First-principles data

Calculations on Fe<sub>Co</sub> in Ta<sub>2</sub>CrCo<sub>3</sub> (space group R-3m) (1 out of 12) with SevenNet-l3i5 (machine-learned potential) yield a substitution energy of 0.15 eV.